Calculated properties

rutile HfO2, -2% uniaxial strain along [100] by CHGNet 0.3.0 (machine-learned potential) -> energy relative to the unstrained cell 1.886 meV/atom, uniaxial stress, positive in tension -2.305 GPa